DFT results

| crystal | space group | measured | functional | remark | E_f [eV atom⁻¹] |
|---|---|---|---|---|---|
| monoclinic As1 B4 N2 P1 | #8 | - | RPA@r²SCAN | - | -0.1 |
| monoclinic Ac1 Bi1 K2 Se4 | #10 | - | PET-MAD-S 1.6 (machine-learned potential) | - | -1.5 |
| orthorhombic La1 O3 Y1 | #74 | - | r²SCAN-L | - | -3.7 |
| monoclinic C4H7BrClNS2 | #9 | - | r²SCAN+SOC | doubtful: it includes the strain energy of another functional's geometry | -0.2 |
| monoclinic Ca1 I4 V1 | #10 | - | rev-vdW-DF2 | - | -1.3 |
| monoclinic Ba1 Cl1 O1 | #12 | - | PBEsol | - | -2.1 |
| tetragonal Cu3 Sb1 Te4 | #121 | - | HSE06 | doubtful: it includes the strain energy of another functional's geometry | -0.2 |
| hexagonal Po1 Te1 Zr1 | #186 | - | rev-vdW-DF2 | - | -0.7 |
| A15 V3Sn | - | formation enthalpy = -66.9 kJ/mol, or -0.173 eV/atom (cubic, 298 K) | rSCAN | doubtful: it includes the strain energy of another functional's geometry | -0.1 |
| monoclinic Ir2 Mn1 | #12 | - | HSE06 | not the ground state; doubtful | 0.6 |
| monoclinic Au3 Fe2 Ir4 | #12 | - | PBEsol | - | 0.3 |
| RbRuO3 | P21/c | - | r²SCAN | not the ground state; doubtful: it includes the strain energy of another functional's geometry | -1.4 |
| tetragonal Co1 V4 Zn4 | #139 | - | r²SCAN | - | 0.0 |
| orthorhombic Mo1 Ti3 | #63 | - | PET-MAD-S 1.6 (machine-learned potential) | doubtful: it relaxed to a cell whose proportions differ from the given one's by over 8% | -0.1 |
| triclinic C14H10N4O4 | #2 | - | LDA | doubtful: it includes the strain energy of another functional's geometry | -0.3 |
| Pb7Bi3O2 | I4/mmm | - | r²SCAN | - | -0.3 |
| orthorhombic Ge1 Mg3 S2 Se2 | #65 | - | HSE06 | doubtful: it includes the strain energy of another functional's geometry | -1.1 |
| trigonal Mo1 Se1 Ta1 Te3 | #156 | - | HSE06 | doubtful: it includes the strain energy of another functional's geometry | -0.5 |
| cubic Al3 Mn1 Sr1 | #221 | - | HSE06 | - | 0.1 |
| monoclinic Co3 Fe2 Pd4 | #12 | - | SevenNet-0 (machine-learned potential) | doubtful: it relaxed to a cell whose proportions differ from the given one's by over 8% | 0.0 |
| monoclinic Ag6 O7 Si2 | #12 | - | PBEsol | - | -1.1 |
| hexagonal Mo2 N1 V1 | #194 | - | vdW-DF-cx | doubtful: it includes the strain energy of another functional's geometry | -0.2 |
| tetragonal Hf1 O4 Pt1 | #109 | - | r²SCAN+rVV10 | doubtful: it includes the strain energy of another functional's geometry | -2.3 |
| tetragonal In2 Ni12 Ta1 V1 | #139 | - | PET-OMat-S (machine-learned potential) | - | -0.2 |
| tetragonal Ag1 Ba1 Zn6 | #123 | - | PET-OMat-S (machine-learned potential) | - | -0.1 |
| trigonal Nb2 Sn3 Te10 | #164 | - | rev-vdW-DF2 | - | -0.2 |
| orthorhombic Mo1 Ta7 | #47 | - | MACE-MPA-0 (machine-learned potential) | - | 0.0 |
| triclinic C17H15NS4 | #1 | - | HSE06+D3(BJ) | doubtful: it includes the strain energy of another functional's geometry | 0.1 |
| FeCo2Al4 | I4/mmm | - | WC | doubtful: it includes the strain energy of another functional's geometry | -0.4 |
| tetragonal Ge1 Ni1 Pt1 Si1 | #99 | - | PBEsol | - | -0.4 |
| monoclinic ordered Ge2Se2.5S0.5 | #12 | - | HSE06 | doubtful: it includes the strain energy of another functional's geometry | -0.1 |
| trigonal Sr2CN2H2 | #164 | - | RPA@r²SCAN | - | -0.8 |